Computed values

amorphous LaAlO3, one Ar atom by r2SCAN on r2SCAN+rVV10 geometries (remark: not checked against measurements; a learned potential made the glass; in some cells one of the path's saddles is unconfirmed, so the barrier may be too low, or counted from a lower form of the glass, or a structure isn't fully relaxed) -> median Ea for diffusion (highest transition state on the easiest route through the glass vs. the most stable site, n = 5 cells) 2.55 eV